DFT results

Task: estimate the r2SCAN on r2SCAN+rVV10 geometries result for 2H-WSe2 (P63/mmc) with As on 1.56% of the Se sites (5.0×10²⁰ cm⁻³) (bulk layered crystal, periodic array of neutral dopants, at the undoped r2SCAN+rVV10 lattice, no spin-orbit coupling) (remark: the same calculation in HSE06 missed its lab check).
Answer: optical effective mass (undoped host with as many holes in rigid bands) 0.885 m_e and unscreened plasma energy (undoped host with as many holes in rigid bands) 0.886 eV

Q: What does DFT-r2SCAN give for V_Al-mediated Pd_Al diffusion in fcc aluminum (path: the lowest for long-range travel) (remark: a rival form or path lies close; the same calculation in PBEsol missed its lab check)?
A: The lowest principal value of the saddle's elastic dipole less the ground state's orientation average (positive if it expands the crystal) is -1.2 eV, the middle principal value of the saddle's elastic dipole less the ground state's orientation average (positive if it expands the crystal) is 3.6 eV and the highest principal value of the saddle's elastic dipole less the ground state's orientation average (positive if it expands the crystal) is 5.8 eV.

Task: estimate the DD-PBE0 on HSE06 geometries result for Fe_Si in sinoite (disilicon dinitride oxide) (charge -1, spin 5/2, about C1 symmetry, nucleus: Si with 1 O at 1.63 Å and 3 N at 1.67 to 1.74 Å, 2.99 Å from the atom with the most spin).
Answer: net spin on the atom (in its Voronoi cell) 0.014 electrons

Q: What does LAK on r2SCAN geometries give for an H atom (neighbours Ga at 1.69 Å (which has 4 O), Ga at 1.71 Å (4 O); nearest O at 2.48 and 2.50 Å) at interstitial H (charge -1; as H on metal; nearest metals Ga at 1.7 Å, Ga at 1.7 Å, Ga at 2.8 Å, Ga at 3.1 Å and Zn at 3.3 Å) in amorphous oxide with a metal composition of In:Ga:Zn = 2:1:1 (remark: such values missed their lab check, which had only other elements; a learned potential made the glass; usually not the lowest form at this charge)?
A: The quadrupole coupling C_Q of ²H is 0.075 MHz and the field-gradient asymmetry η is 0.29.

Task: estimate the rev-vdW-DF2 result for the reaction Me-amd* + O* → CH3NC(CH3)NCH2* + OH* on Ru(10-15) (Me-amd: N,N'-dimethylacetamidinate) (remark: this method missed its lab check).
Answer: activation barrier from the separately adsorbed reactants 1.62 eV

Q: What does RPBE//r2SCAN+rVV10 give for the reaction H* + H* → H2(g) (recombinative desorption) at neighbouring atoms of two dimers in one row (Si-H and Si-H) on strained Si(001)-2x1:H (+3.0% in-plane, negative for compression) (periodic surface cell, 2.51 nm²) (remark: not checked against measurements)?
A: The reaction energy (to the separated products) is 2.05 eV, the reaction energy (to the adsorbed products, before desorption) is 2.09 eV and the desorption energy of the gaseous product is -0.04 eV.

Task: estimate the DFT-PBEsol result for N_i in InGaZnO4 (IGZO) in P2/m (cation-ordered structure, lowest-energy configuration along the migration path) (remark: a rival form or path lies close; not checked against measurements).
Answer: relaxation volume (charge +3, Fermi level at the valence band top) 24.4 Å³ and relaxation volume (charge +3, Fermi level at the conduction band bottom) 34.3 Å³

Task: estimate the DFT-r2SCAN result for H at the Σ3 (110) twist grain boundary in bcc Mo (one solute atom per 0.84 nm²) (remark: not checked against measurements).
Answer: free-surface segregation energy from an interstitial site in bulk Mo (negative if bound) (solute at its most stable site on either fracture surface) -1.39 eV